Computed values

pristine (-111) facet of m-ZrO₂, surface Zr atom (bonded to 6 O, and to N of the adsorbate; 0.8 Å below the adsorbate-free surface's top heavy atom) beside reacted Ta(NtBu)(NEt2)3 (split into C12H29N3Ta (on O and Zr) and C4H10N (on Zr)), coverage 0.56 per nm²; HSE06 ΔSCF on r2SCAN+rVV10 geometries (remark: its lab check passed, but had no case like this; other products may be lower; less sure for a transition metal in a compound); Zr 3d5/2 core-level shift with respect to the substrate line: 0.18 eV